[DFT-r2SCAN] BaZnF₅ [#71] (remark: has imaginary modes): maximum imaginary frequency in the phonon spectrum (given as negative) = -80 cm^-1
[DFT-r2SCAN] pyrochlore Bi₂Ru₂O₇ (remark: has imaginary modes): maximum imaginary frequency in the phonon spectrum (given as negative) = -57 cm^-1